Computed values

[DFT-r2SCAN] orthorhombic Y2Pd3 (Cmce): nearest-neighbour spacing d(Pd–Pd) = 2.67 Å, minimum yttrium–palladium bond distance d_min = 2.84 Å
[DFT-r2SCAN] hexagonal Sc7As3 (P63mc): minimum scandium–arsenic bond distance d_min = 2.70 Å
[r²SCAN+U+rVV10] monoclinic C6H18N2O10Te2V2 (P21/c): minimum nitrogen–hydrogen bond distance d_min = 1.05 Å, minimum hydrogen–carbon bond distance d_min = 1.09 Å, minimum vanadium–oxygen bond distance d_min = 1.63 Å, minimum hydrogen–oxygen bond distance d_min = 1.78 Å, minimum oxygen–tellurium bond distance d_min = 1.90 Å
[DFT-r2SCAN] AmVO4 (Fddd): minimum vanadium–oxygen bond distance d_min = 1.71 Å, minimum americium–oxygen bond distance d_min = 2.38 Å
[DFT-r2SCAN] CaGeF4 (Amm2): minimum germanium–fluorine bond distance d_min = 2.10 Å, minimum calcium–fluorine bond distance d_min = 2.39 Å
[r²SCAN+rVV10] orthorhombic Rh3Au2Bi8 (Cmmm): minimum rhodium–bismuth bond distance d_min = 2.88 Å, minimum gold–bismuth bond distance d_min = 3.01 Å
[DFT-r2SCAN] monoclinic Na3Tb2TmS6 (C2/m): minimum thulium–sulfur bond distance d_min = 2.71 Å, minimum terbium–sulfur bond distance d_min = 2.75 Å, minimum sodium–sulfur bond distance d_min = 2.90 Å
[DFT-r2SCAN] monoclinic ScTi2Pd8 (C2/m): minimum titanium–palladium bond distance d_min = 2.61 Å, minimum scandium–palladium bond distance d_min = 2.75 Å
[r²SCAN+U] PtCrTaO6 (P42nm): minimum tantalum–oxygen bond distance d_min = 1.96 Å, minimum chromium–oxygen bond distance d_min = 1.97 Å, minimum platinum–oxygen bond distance d_min = 1.99 Å
[DFT-r2SCAN] rhombohedral Li2BiWO6 (R3): minimum tungsten–oxygen bond distance d_min = 1.86 Å, minimum lithium–oxygen bond distance d_min = 1.94 Å, minimum bismuth–oxygen bond distance d_min = 2.14 Å
[DFT-r2SCAN] hexagonal Gd3Ni8Al (P63/mmc): nearest-neighbour spacing d(Ni–Ni) = 2.44 Å, minimum nickel–aluminum bond distance d_min = 2.51 Å, minimum gadolinium–nickel bond distance d_min = 2.83 Å
[r²SCAN+rVV10] triclinic C7H13N5 (P-1): minimum hydrogen–nitrogen bond distance d_min = 1.06 Å, minimum carbon–hydrogen bond distance d_min = 1.09 Å, nearest-neighbour spacing d(N–N) = 1.31 Å, minimum carbon–nitrogen bond distance d_min = 1.33 Å